Relaxed structures from a DFT study of interstitial H near the interface of Al2SiO5 on GaN(0001)

They can include metastable forms and reference structures, such as a clean host or a free molecule. Learned potentials proposed many of the starting structures, and made any amorphous part.

A periodic cell (Al30Ga75H5N75O76Si15, net moment 1 μB), relaxed in r2SCAN:
276
Lattice="11.4785 0 0 -0.4415 11.47 0 0.5053 -0.5656 23.5528" pbc="T T T"
N 3.588 0.902 0.02
N 7.241 8.597 0.024
N 0.997 10.125 0.029
N 0.474 1.654 0.05
N 2.721 3.944 0.053
N 8.075 5.538 0.054
N 10.282 7.836 0.05
N 9.387 10.862 0.064
Ga 8.463 0.705 0.507
Ga 5.386 1.459 0.492
Ga 3.635 7.527 0.545
Ga 7.584 3.723 0.553
Ga 4.515 4.528 0.586
Ga 1.418 5.291 0.626
Ga 9.88 5.996 0.611
Ga 6.703 6.823 0.622
Ga 5.851 9.818 0.565
Ga 2.817 10.535 0.606
Ga 2.25 2.166 0.694
Ga 10.7 2.996 0.659
Ga 0.584 8.321 0.655
Ga 8.937 9.073 0.721
Ga -0.328 11.366 0.722
N 8.476 0.677 2.478
N 5.401 1.44 2.459
N 7.595 3.731 2.501
N 4.517 4.488 2.534
N 3.62 7.55 2.527
N 5.85 9.87 2.522
N 2.297 2.184 2.606
N 10.695 2.972 2.592
N 1.434 5.281 2.566
N 9.831 6.028 2.56
N 6.727 6.801 2.57
N 0.566 8.321 2.583
N 8.951 9.09 2.632
N 2.76 10.606 2.555
N -0.34 11.369 2.632
Ga 6.72 0.177 3.17
Ga 3.65 0.913 3.2
Ga 8.913 2.456 3.177
Ga 5.836 3.216 3.168
Ga 2.756 3.987 3.2
Ga 11.148 4.759 3.221
Ga 8.05 5.518 3.184
Ga 4.953 6.282 3.177
Ga 1.888 7.051 3.235
Ga 10.278 7.806 3.235
Ga 7.161 8.585 3.211
Ga 4.085 9.33 3.186
Ga 1.007 10.103 3.245
Ga 9.355 10.886 3.233
Ga 0.532 1.69 3.258
N 6.725 0.174 5.128
N 8.929 2.457 5.13
N 5.838 3.223 5.12
N 8.054 5.517 5.137
N 4.953 6.282 5.13
N 4.078 9.342 5.145
N 3.637 0.923 5.154
N 0.544 1.687 5.198
N 2.75 3.982 5.152
N 11.151 4.753 5.161
N 1.875 7.053 5.177
N 10.274 7.82 5.178
N 7.163 8.586 5.159
N 0.994 10.112 5.188
N 9.371 10.882 5.174
Ga 11.579 -0.099 5.84
Ga 8.488 0.682 5.798
Ga 5.398 1.446 5.782
Ga 2.317 2.201 5.817
Ga 10.693 2.97 5.793
Ga 7.603 3.73 5.77
Ga 4.516 4.502 5.777
Ga 1.438 5.265 5.802
Ga 9.823 6.03 5.784
Ga 6.715 6.793 5.773
Ga 3.649 7.56 5.802
Ga 0.561 8.333 5.835
Ga 8.931 9.091 5.804
Ga 5.835 9.859 5.795
Ga 2.761 10.61 5.826
N 8.501 0.682 7.748
N 5.386 1.456 7.73
N 10.701 2.972 7.744
N 7.605 3.729 7.724
N 4.507 4.507 7.729
N 1.44 5.271 7.749
N 9.836 6.035 7.727
N 6.708 6.794 7.723
N 3.649 7.559 7.748
N 5.83 9.864 7.749
N 11.571 -0.102 7.805
N 2.309 2.199 7.785
N 0.573 8.352 7.789
N 8.935 9.088 7.758
N 2.752 10.609 7.792
Ga 8.055 5.531 8.313
Ga 6.72 0.191 8.351
Ga 3.644 0.917 8.414
Ga 0.527 1.691 8.402
Ga 8.939 2.468 8.378
Ga 5.826 3.243 8.364
Ga 2.757 3.999 8.397
Ga 11.156 4.755 8.364
Ga 4.949 6.277 8.404
Ga 1.895 7.054 8.399
Ga 10.279 7.82 8.375
Ga 7.159 8.576 8.368
Ga 4.074 9.323 8.435
Ga 9.353 10.862 8.435
Ga 0.995 10.132 8.483
N 8.077 5.548 10.242
N 6.714 0.223 10.278
N 8.951 2.487 10.342
N 5.818 3.261 10.313
N 11.172 4.752 10.319
N 1.904 7.052 10.336
N 10.314 7.811 10.317
N 7.149 8.566 10.311
N 3.641 0.912 10.387
N 0.506 1.687 10.372
N 2.746 4 10.369
N 4.943 6.257 10.366
N 4.075 9.297 10.393
N 9.312 10.853 10.421
N 0.985 10.166 10.507
Ga 7.601 3.792 10.85
Ga 5.404 1.463 10.938
Ga 2.291 2.2 10.892
Ga 9.834 6.037 10.858
Ga 6.72 6.777 10.894
Ga 5.85 9.881 10.904
Ga 8.442 0.712 10.97
Ga 10.701 3.002 10.981
Ga 4.505 4.504 11.042
Ga 1.44 5.297 10.962
Ga 0.59 8.319 10.958
Ga 8.914 9.014 11.02
Ga 11.49 -0.069 11.062
Ga 3.649 7.521 11.122
Ga 2.821 10.592 11.123
H 9.012 8.648 12.502
O 6.012 10.335 12.62
O 7.569 3.839 12.701
O 9.793 5.68 12.711
O 6.838 6.418 12.687
O 8.344 1.092 12.845
O 5.45 1.818 12.804
O 2.238 2.092 12.762
O 0.978 8.183 12.78
O 11.086 0.378 12.924
O 11.103 3.162 12.897
O 4.166 4.171 12.919
O 1.194 5.463 12.869
O 3.584 7.088 12.909
O 3.317 10.484 12.898
Al 7.105 2.271 13.402
Al 0.616 1.783 13.52
Al 11.149 4.84 13.481
Al 8.187 5.436 13.502
Al 3.869 2.256 13.607
Al 2.15 6.683 13.787
Al 9.504 0.198 13.897
O 8.14 10.108 14.031
Si 6.453 10.088 14.11
Si 0.56 8.839 14.201
Al 6.355 7.057 14.29
Si 4.279 4.787 14.444
O 1.339 10.231 14.448
Si 2.876 10.826 14.39
O 10.502 8.906 14.495
O 8.133 7.048 14.626
O 3.461 0.926 14.687
O 5.949 8.662 14.659
O 8.726 4.486 14.888
O 5.561 5.615 14.863
Al 8.839 8.646 14.854
O 7.082 2.423 15.075
O 4.093 3.275 15.143
O 2.948 5.528 15.101
O 1.16 7.559 15.105
O 6.471 -0.266 15.169
O 0.784 1.731 15.199
O 11.188 5.252 15.262
O 9.723 0.763 15.485
O 3.552 10.291 15.854
Si 9.756 4.762 16.019
Al 0.098 6.754 16.435
O 8.632 9.238 16.434
Al 1.04 0.796 16.564
Si 6.649 2.427 16.567
Al 5.601 -0.366 16.652
Al 3.586 2.395 16.718
O 5.278 1.525 16.846
O 10.11 3.365 16.831
O 1.795 3.507 16.945
O 0.746 10.555 16.873
Al 9.485 1.414 17.016
Al 2.792 5.05 16.954
O 9.693 6.109 16.959
O 2.661 0.971 17.318
O 6.635 3.865 17.259
O 1.461 6.168 17.417
O 11.153 8.129 17.435
Al 2.645 10.636 17.398
O 7.739 1.568 17.503
Al 0.25 3.237 17.666
O 3.885 6.588 17.677
O 6.705 6.762 17.72
O 4.007 3.861 17.77
Si 8.139 9.702 17.843
O 6.523 10.132 17.772
O 11.308 1.388 17.875
Si 0.385 9.412 17.983
Al 8.428 6.731 18.217
O 2.025 9.053 18.196
O 4.198 10.823 18.231
O 9.344 -0.279 18.26
Al 2.408 7.319 18.437
Si 5.314 6.887 18.502
Al 5.563 4.087 18.588
O 8.422 8.434 18.828
O 11.321 4.104 19.124
Al 10.745 0.151 19.239
O 4.944 8.289 19.242
Al 5.42 10.034 19.205
O 11.242 10.198 19.214
O 9.171 2.538 19.319
O 8.809 5.294 19.26
Al 7.561 1.714 19.35
O 5.374 5.578 19.544
Si 9.758 4.068 19.605
O 6.146 2.765 19.675
O 7.072 0.112 19.994
O 2.058 6.956 20.039
H 4.546 2.123 20.388
O 10.681 0.891 20.896
O 5.349 10.002 21.059
O 10.112 3.787 21.241
O 1.762 -0.375 21.286
O 7.754 2.032 21.298
O 4.502 2.437 21.309
O 1.374 2.551 21.277
O 2.32 4.716 21.271
O 9.387 7.284 21.281
O 6.348 7.497 21.326
O 2.926 9.039 21.344
O 8.042 9.838 21.311
O 0.23 8.644 21.44
Si 6.364 2.927 21.543
Al 0.426 4.237 21.544
O 6.654 4.481 21.466
Al 5.649 5.894 21.505
O 0.279 6.021 21.452
Si 2.406 6.351 21.484
O 4.039 6.677 21.486
Al 4.596 8.433 21.54
Si 6.755 10.776 21.468
Al 9.497 2.122 21.581
Al 7.932 8.125 21.678
Al 0.824 0.963 21.757
Al 2.944 3.199 21.816
Si 10.869 7.313 21.849
Si 1.52 9.584 21.81
H 4.024 0.303 22.555
H 8.564 5.001 22.587
H 9.897 10.217 22.598
N 7.184 -0.347 23.227
N 6.29 2.669 23.349
N 9.476 1.92 23.445
N 2.312 6.509 23.353
N 11.696 4.156 23.486
N 5.479 5.714 23.509
N 4.63 8.726 23.486

A periodic cell (Al30Ga75H5N75O76Si15, charge -1), relaxed in r2SCAN:
276
Lattice="11.4785 0 0 -0.4415 11.47 0 0.5053 -0.5656 23.5528" pbc="T T T"
N 0.503 1.678 0.032
N 4.975 6.281 0.011
N 7.223 8.575 0.046
N 1.018 10.148 0.017
N 2.719 3.962 0.114
N 11.157 4.801 0.052
N 10.273 7.887 0.096
N 9.393 10.88 0.063
N 8.088 5.577 0.172
Ga 8.496 0.763 0.443
Ga 5.434 1.509 0.42
Ga 7.641 3.735 0.543
Ga 3.627 7.52 0.519
Ga 5.85 9.824 0.531
Ga 2.261 2.188 0.65
Ga 10.726 3.022 0.648
Ga 4.522 4.53 0.592
Ga 1.422 5.298 0.645
Ga 2.835 10.563 0.568
Ga 9.862 6.055 0.69
Ga 6.683 6.815 0.652
Ga 0.597 8.341 0.655
Ga 8.91 9.108 0.715
Ga -0.313 11.395 0.691
N 5.417 1.455 2.429
N 8.486 0.698 2.456
N 7.616 3.739 2.526
N 3.621 7.564 2.535
N 5.852 9.883 2.51
N 2.772 10.623 2.537
N 2.31 2.188 2.595
N 10.715 2.983 2.608
N 4.528 4.494 2.568
N 1.444 5.292 2.603
N 9.833 6.059 2.635
N 6.723 6.815 2.617
N 0.57 8.342 2.596
N 8.943 9.112 2.639
N -0.333 11.383 2.618
Ga 6.73 0.193 3.133
Ga 3.668 0.931 3.164
Ga 0.55 1.701 3.238
Ga 8.931 2.467 3.163
Ga 5.853 3.225 3.151
Ga 2.765 3.988 3.187
Ga 11.157 4.77 3.224
Ga 8.046 5.528 3.193
Ga 4.947 6.29 3.175
Ga 1.892 7.065 3.231
Ga 10.279 7.841 3.243
Ga 7.156 8.6 3.204
Ga 4.089 9.341 3.16
Ga 1.018 10.125 3.222
Ga 9.358 10.91 3.204
N 6.73 0.181 5.112
N 3.647 0.929 5.137
N 8.935 2.46 5.13
N 5.845 3.224 5.12
N 4.949 6.286 5.141
N 4.08 9.349 5.134
N 0.553 1.691 5.192
N 2.754 3.981 5.155
N 11.153 4.757 5.174
N 8.051 5.521 5.157
N 1.875 7.061 5.183
N 10.274 7.837 5.192
N 7.161 8.595 5.163
N 1 10.123 5.177
N 9.374 10.892 5.16
Ga 11.581 -0.092 5.818
Ga 8.49 0.687 5.781
Ga 5.404 1.45 5.767
Ga 2.326 2.201 5.802
Ga 10.699 2.971 5.78
Ga 7.607 3.729 5.763
Ga 4.52 4.502 5.766
Ga 1.444 5.266 5.791
Ga 9.824 6.036 5.771
Ga 6.712 6.798 5.767
Ga 3.65 7.567 5.791
Ga 0.566 8.344 5.821
Ga 8.928 9.105 5.792
Ga 5.835 9.869 5.779
Ga 2.768 10.62 5.804
N 8.502 0.678 7.738
N 5.389 1.453 7.721
N 10.703 2.965 7.736
N 7.605 3.721 7.723
N 4.509 4.501 7.726
N 1.444 5.264 7.743
N 9.834 6.028 7.719
N 6.706 6.79 7.725
N 3.65 7.558 7.741
N 8.929 9.089 7.749
N 5.828 9.864 7.741
N 11.568 -0.104 7.788
N 2.314 2.192 7.778
N 0.573 8.352 7.777
N 2.756 10.609 7.776
Ga 6.723 0.189 8.34
Ga 11.157 4.749 8.348
Ga 8.053 5.523 8.305
Ga 10.275 7.815 8.349
Ga 3.651 0.913 8.408
Ga 0.531 1.686 8.387
Ga 8.941 2.462 8.37
Ga 5.826 3.237 8.363
Ga 2.76 3.993 8.391
Ga 4.944 6.271 8.4
Ga 1.895 7.049 8.381
Ga 7.154 8.573 8.361
Ga 4.073 9.32 8.426
Ga 9.352 10.859 8.423
Ga 0.997 10.134 8.457
N 8.07 5.529 10.235
N 6.718 0.214 10.264
N 8.952 2.473 10.335
N 5.813 3.25 10.315
N 11.168 4.737 10.301
N 1.895 7.042 10.314
N 10.302 7.796 10.283
N 7.137 8.555 10.307
N 3.65 0.902 10.383
N 0.51 1.675 10.354
N 2.743 3.988 10.366
N 4.929 6.244 10.363
N 4.069 9.284 10.386
N 9.311 10.838 10.409
N 0.983 10.164 10.466
Ga 9.831 6.022 10.842
Ga 5.416 1.45 10.948
Ga 2.293 2.186 10.889
Ga 7.598 3.772 10.858
Ga 1.431 5.288 10.947
Ga 6.711 6.759 10.887
Ga 0.574 8.316 10.915
Ga 5.842 9.875 10.902
Ga 11.491 -0.082 11.046
Ga 8.443 0.699 10.969
Ga 10.705 2.985 10.972
Ga 8.91 8.995 11.001
Ga 4.5 4.491 11.057
Ga 3.628 7.506 11.121
Ga 2.811 10.579 11.113
H 9.018 8.58 12.469
O 5.984 10.386 12.605
O 7.569 3.795 12.707
O 9.785 5.636 12.684
O 6.806 6.348 12.667
O 0.926 8.212 12.709
O 8.363 1.07 12.839
O 5.479 1.791 12.815
O 2.251 2.041 12.754
O 1.175 5.429 12.843
O 11.1 0.341 12.902
O 11.113 3.119 12.878
O 4.157 4.122 12.931
O 3.546 7.042 12.899
O 3.278 10.448 12.886
Al 0.626 1.741 13.529
Al 7.134 2.235 13.451
Al 11.135 4.796 13.472
Al 8.185 5.401 13.492
Al 3.882 2.196 13.6
Al 2.164 6.566 13.818
Al 9.518 0.153 13.885
O 8.14 10.065 13.958
Si 6.453 10.058 14.076
Si 0.546 8.792 14.159
Al 6.339 7.007 14.271
Si 2.87 10.768 14.398
Si 4.278 4.712 14.473
O 5.916 8.62 14.548
O 10.486 8.887 14.456
O 1.35 10.149 14.489
O 8.12 7.007 14.573
O 3.504 0.868 14.682
Al 8.83 8.603 14.801
O 8.722 4.454 14.872
O 5.539 5.579 14.861
O 1.134 7.478 15.021
O 7.161 2.351 15.135
O 4.15 3.189 15.145
O 2.911 5.398 15.105
O 6.507 -0.34 15.188
O 0.823 1.681 15.191
O 11.175 5.197 15.233
O 9.71 0.732 15.462
O 3.569 10.244 15.847
Si 9.75 4.716 16.014
Al 11.534 6.725 16.387
O 8.465 9.16 16.358
Si 6.767 2.384 16.647
Al 1.111 0.99 16.693
Al 3.82 2.272 16.713
Al 5.191 11.019 16.672
O 5.418 1.423 16.883
O 10.051 3.344 16.859
O 9.677 6.112 16.89
O 0.777 10.689 16.93
Al 9.538 1.317 17.031
Al 2.661 4.921 17.008
O 1.56 3.496 17.102
O 11.117 8.21 17.203
O 2.772 0.999 17.324
O 6.551 3.819 17.29
O 1.408 6.173 17.378
Al 2.633 10.627 17.377
O 7.866 1.629 17.639
O 3.831 6.477 17.637
O 6.619 6.819 17.572
O 3.949 3.752 17.752
Si 8.107 9.662 17.796
O 6.495 10.12 17.811
Al 11.538 3.294 17.899
Si 0.377 9.413 17.881
O 11.262 1.392 17.965
O 9.382 -0.373 18.148
Al 8.332 6.752 18.087
O 2 8.998 18.095
O 4.174 10.751 18.22
Si 5.267 6.806 18.429
Al 2.397 7.276 18.403
Al 5.486 3.984 18.656
O 8.404 8.407 18.774
O 11.158 4.4 19.17
O 8.609 5.382 19.151
O 4.853 8.191 19.195
Al 5.339 9.896 19.182
O 11.216 10.047 19.18
Al 10.676 -0.04 19.306
Al 7.665 1.81 19.549
O 9.276 2.679 19.499
O 5.396 5.542 19.479
Si 9.623 4.316 19.725
O 6.193 2.79 19.787
O 2.055 6.87 19.996
O 7.288 0.172 20.095
O 10.5 0.578 20.933
O 5.394 9.964 20.989
H 2.852 1.89 21.224
O 1.69 -0.36 21.265
O 11.698 2.599 21.337
O 2.117 4.58 21.345
O 9.39 7.245 21.314
O 6.245 7.42 21.348
O 2.922 9.059 21.302
O 8.027 9.692 21.336
O 7.866 2.219 21.387
O 9.878 4.218 21.353
Si 6.819 10.727 21.444
Al 9.731 2.281 21.477
Si 6.516 3.24 21.546
O 4.867 3.852 21.48
O 7.095 4.743 21.497
Al 5.581 5.714 21.5
Si 2.293 6.257 21.473
O 3.954 6.585 21.502
Al 4.579 8.353 21.515
O 0.202 8.692 21.465
O 0.369 6.132 21.553
Al 0.73 0.992 21.72
Al 11.719 4.329 21.672
Al 7.863 7.99 21.687
Al 3.255 3.323 21.808
Si 1.518 9.614 21.785
Si 10.855 7.373 21.898
H 4.014 0.35 22.529
H 9.899 10.239 22.595
H 8.556 5.027 22.697
N 7.213 -0.358 23.211
N 9.534 1.967 23.434
N 6.35 2.74 23.372
N 2.305 6.503 23.396
N 4.131 0.369 23.545
N 4.622 8.73 23.469

A periodic cell (Al30Ga75H5N75O76Si15, charge -1), relaxed in r2SCAN:
276
Lattice="11.4785 0 0 -0.4415 11.47 0 0.5053 -0.5656 23.5528" pbc="T T T"
N 3.583 0.939 0.006
N 0.989 10.126 0.034
N 0.469 1.648 0.054
N 2.689 3.933 0.099
N 8.087 5.535 0.101
N 10.275 7.835 0.065
N 7.222 8.587 0.053
N 9.371 10.854 0.08
Ga 5.315 1.478 0.412
Ga 8.444 0.698 0.509
Ga 4.499 4.492 0.546
Ga 3.641 7.52 0.532
Ga 2.834 10.634 0.527
Ga 7.575 3.718 0.563
Ga 1.417 5.277 0.623
Ga 9.88 5.994 0.611
Ga 6.692 6.804 0.622
Ga 5.835 9.824 0.563
Ga 2.291 2.125 0.659
Ga 10.715 2.982 0.669
Ga 0.584 8.333 0.651
Ga 8.926 9.064 0.718
Ga -0.332 11.368 0.706
N 8.473 0.672 2.489
N 5.417 1.449 2.466
N 7.598 3.73 2.525
N 4.514 4.482 2.537
N 3.619 7.544 2.531
N 5.846 9.873 2.531
N 2.754 10.598 2.549
N 2.28 2.189 2.623
N 10.693 2.969 2.611
N 1.426 5.287 2.579
N 9.83 6.028 2.576
N 6.722 6.799 2.587
N 0.559 8.323 2.589
N 8.943 9.087 2.639
N -0.348 11.367 2.631
Ga 3.651 0.917 3.139
Ga 6.707 0.186 3.159
Ga 0.537 1.687 3.248
Ga 8.91 2.454 3.171
Ga 5.83 3.211 3.156
Ga 2.751 3.979 3.175
Ga 11.147 4.757 3.216
Ga 8.047 5.517 3.177
Ga 4.944 6.269 3.16
Ga 1.884 7.053 3.222
Ga 10.275 7.807 3.226
Ga 7.151 8.585 3.199
Ga 4.07 9.334 3.158
Ga 1.013 10.109 3.221
Ga 9.353 10.884 3.22
N 6.722 0.174 5.133
N 3.635 0.923 5.137
N 8.924 2.455 5.134
N 5.835 3.225 5.126
N 2.745 3.984 5.149
N 8.05 5.517 5.142
N 4.947 6.281 5.128
N 4.073 9.341 5.138
N 0.536 1.684 5.203
N 11.145 4.751 5.166
N 1.869 7.055 5.176
N 10.268 7.822 5.18
N 7.157 8.586 5.158
N 0.987 10.114 5.182
N 9.365 10.882 5.173
Ga 11.574 -0.1 5.826
Ga 8.481 0.681 5.789
Ga 5.388 1.446 5.764
Ga 2.317 2.198 5.791
Ga 10.688 2.967 5.784
Ga 7.597 3.728 5.761
Ga 4.51 4.502 5.763
Ga 1.436 5.263 5.787
Ga 9.818 6.03 5.773
Ga 6.707 6.792 5.759
Ga 3.645 7.561 5.785
Ga 0.558 8.336 5.819
Ga 8.924 9.092 5.79
Ga 5.827 9.86 5.779
Ga 2.758 10.616 5.799
N 8.496 0.682 7.745
N 5.381 1.456 7.722
N 10.695 2.971 7.741
N 7.601 3.727 7.721
N 4.503 4.507 7.722
N 1.436 5.27 7.741
N 9.83 6.034 7.721
N 6.703 6.792 7.716
N 3.645 7.558 7.738
N 5.825 9.865 7.741
N 11.564 -0.103 7.799
N 2.304 2.198 7.774
N 0.567 8.353 7.78
N 8.929 9.09 7.75
N 2.746 10.61 7.778
Ga 6.715 0.192 8.342
Ga 8.049 5.529 8.303
Ga 3.64 0.917 8.4
Ga 0.524 1.69 8.388
Ga 8.934 2.467 8.374
Ga 5.82 3.242 8.354
Ga 2.753 3.998 8.382
Ga 11.152 4.754 8.351
Ga 4.943 6.276 8.393
Ga 1.89 7.054 8.382
Ga 10.273 7.821 8.36
Ga 7.152 8.576 8.356
Ga 4.069 9.324 8.417
Ga 9.346 10.863 8.428
Ga 0.99 10.133 8.467
N 8.07 5.546 10.233
N 6.71 0.225 10.271
N 8.945 2.485 10.341
N 5.812 3.262 10.304
N 11.167 4.752 10.307
N 1.897 7.053 10.319
N 10.304 7.813 10.302
N 7.141 8.566 10.299
N 3.636 0.912 10.376
N 0.501 1.686 10.36
N 2.741 4.001 10.356
N 4.937 6.257 10.357
N 4.069 9.298 10.375
N 9.302 10.855 10.413
N 0.975 10.168 10.493
Ga 7.595 3.791 10.849
Ga 9.829 6.038 10.845
Ga 5.4 1.464 10.934
Ga 2.286 2.201 10.881
Ga 6.715 6.778 10.887
Ga 0.58 8.319 10.944
Ga 5.842 9.881 10.895
Ga 8.434 0.712 10.982
Ga 10.698 3.002 10.973
Ga 4.5 4.504 11.037
Ga 1.436 5.298 10.95
Ga 8.904 9.015 11.012
Ga 11.478 -0.068 11.057
Ga 3.639 7.523 11.108
Ga 2.814 10.59 11.11
H 9.006 8.653 12.492
O 6.025 10.338 12.607
O 2.232 2.098 12.746
O 7.561 3.841 12.698
O 9.794 5.679 12.694
O 6.843 6.424 12.679
O 5.449 1.819 12.794
O 0.955 8.173 12.756
O 11.068 0.381 12.914
O 8.338 1.101 12.856
O 11.103 3.16 12.881
O 4.166 4.168 12.91
O 1.196 5.456 12.852
O 3.57 7.091 12.89
O 3.32 10.45 12.875
Al 7.098 2.279 13.422
Al 0.614 1.777 13.51
Al 11.148 4.838 13.47
Al 8.191 5.441 13.498
Al 3.865 2.248 13.603
Al 2.156 6.662 13.79
Al 9.494 0.213 13.932
O 8.142 10.11 14.027
Si 6.455 10.088 14.102
Si 0.552 8.825 14.183
Al 6.36 7.055 14.29
Si 4.284 4.77 14.444
O 1.332 10.219 14.409
Si 2.874 10.803 14.368
O 10.495 8.897 14.476
O 3.455 0.902 14.642
O 8.135 7.054 14.619
O 5.944 8.66 14.638
O 5.569 5.604 14.842
O 8.745 4.484 14.867
Al 8.84 8.652 14.87
O 7.044 2.447 15.091
O 4.085 3.262 15.136
O 2.959 5.524 15.09
O 1.159 7.548 15.085
O 6.467 -0.27 15.16
O 0.776 1.688 15.181
O 11.206 5.242 15.239
O 9.69 0.784 15.519
O 3.546 10.269 15.823
Si 9.775 4.751 16.003
Al 0.104 6.739 16.437
O 8.647 9.283 16.431
Al 1.024 0.758 16.554
Si 6.615 2.423 16.592
Al 5.613 -0.367 16.657
Al 3.558 2.389 16.736
O 5.244 1.508 16.831
O 10.133 3.355 16.794
O 0.749 10.516 16.843
O 1.8 3.491 16.885
O 9.712 6.109 16.924
Al 2.799 5.038 16.964
Al 9.457 1.424 17.077
O 2.65 0.94 17.288
O 6.557 3.853 17.288
O 1.476 6.165 17.408
O 11.152 8.115 17.422
Al 2.648 10.611 17.375
O 7.693 1.545 17.511
Al 0.267 3.21 17.636
O 3.901 6.552 17.673
O 6.738 6.763 17.7
O 3.965 3.835 17.796
O 6.537 10.13 17.78
O 11.33 1.371 17.865
Si 8.155 9.711 17.855
Si 0.386 9.394 17.976
Al 8.454 6.714 18.226
O 2.027 9.033 18.188
O 4.203 10.779 18.199
O 9.35 -0.267 18.284
Al 2.433 7.303 18.45
Si 5.346 6.856 18.49
Al 5.502 4.017 18.662
O 8.453 8.428 18.811
O 11.357 4.08 19.082
O 9.206 2.515 19.202
O 8.884 5.277 19.224
O 4.949 8.263 19.205
Al 5.418 10.009 19.206
O 11.235 10.192 19.19
Al 10.762 0.162 19.263
Al 7.58 1.713 19.404
O 5.409 5.562 19.532
Si 9.8 4.029 19.58
O 6.187 2.756 19.71
O 7.089 0.101 20.022
O 2.037 6.929 20.04
H 4.1 1.146 20.222
H 3.874 0.729 20.8
O 10.716 0.911 20.913
O 5.353 9.958 21.048
O 10.165 3.723 21.207
O 1.708 -0.429 21.261
O 7.8 2.09 21.286
O 1.495 2.55 21.293
O 2.244 4.752 21.336
O 9.35 7.293 21.301
O 6.313 7.45 21.346
O 8.021 9.804 21.333
O 4.739 3.535 21.404
O 11.661 5.989 21.444
O 0.218 8.613 21.448
O 2.91 8.964 21.369
Si 6.394 3.123 21.497
O 7.008 4.616 21.457
Al 5.658 5.772 21.487
Si 2.425 6.37 21.496
O 4.051 6.637 21.487
Si 6.741 10.755 21.479
Al 9.514 2.107 21.641
Al 0.458 4.226 21.57
Al 4.613 8.39 21.563
Al 7.885 8.093 21.703
Al 0.9 0.981 21.754
Al 3.083 3.295 21.803
Si 1.51 9.558 21.816
Si 10.835 7.296 21.853
H 8.502 4.98 22.631
H 9.88 10.21 22.613
N 7.18 -0.354 23.237
N 6.338 2.698 23.343
N 2.306 6.517 23.369
N 9.48 1.912 23.493
N 11.685 4.147 23.511
N 5.481 5.69 23.521
N 4.623 8.724 23.499
